DFT results

| compound | case | theory | average Born effective charge of Ge [e] | average Born effective charge of Zr [e] | average Born effective charge of Sn [e] | average Born effective charge of O [e] |
|---|---|---|---|---|---|---|
| tetragonal ZrO2:Ge,Sn (P42/nmc, 3.12% Ge and 3.12% Sn relative to all cations) | cell and ions relaxed to zero stress, single Zr30GeSnO64 SQS cell | r2SCAN+rVV10 | 3.87 | 5.43 | 4.44 | -2.67 |